Computed values

- Rb2CdF2Cl2 in I4/mmm, 3 GPa: r²SCAN (remark: without LO-TO splitting) ω_max(Γ) 377 cm-1
- Pt2Ag3 in R-3m: PET-OMat-S (machine-learned potential) (remark: without LO-TO splitting) ω_max(Γ) 171 cm-1
- Hg6S2SeTe3 in P3m1: PBEsol (remark: without LO-TO splitting) ω_max(Γ) 251 cm-1
- tungsten digermanide (WGe2) in I4/mmm, under uniaxial strain of -0.75% in the [100] direction: HSE06 (remark: without LO-TO splitting) ω_max(Γ) 283 cm-1
- CaCoSn in P4/nmm: SevenNet-l3i5 (machine-learned potential) (remark: without LO-TO splitting) ω_max(Γ) 178 cm-1
- SmSb2O4Br in P4/mmm: PBEsol (remark: without LO-TO splitting) ω_max(Γ) 511 cm-1
- NbPt3 in Pm-3m, +1% biaxial strain in the (001) plane: r²SCAN (remark: without LO-TO splitting) ω_max(Γ) 164 cm-1
- In3Al2P2Sb3 in R3m, +3% uniaxial strain along [1-100]: PBEsol (remark: without LO-TO splitting) ω_max(Γ) 402 cm-1